At the BEEF-vdW level, SnZrHfSe6 (space group R3) shows an average volume per atom of 28.8 Å^3/atom.